extra O atom at an interstitial site near the SiO2/Si3N4 interface, 0.5 Å inside a-SiO2 from interface 2, Si coordination number 2 (q = +2) and 2 (q = -2)
functional: TASK
remark: one site in one model; includes a wider rearrangement of the stack; its depth differs with its charge; the same calculation in HSE06 missed its lab check
Et − Ev (0/-2), a-Si3N4: 0.81 eV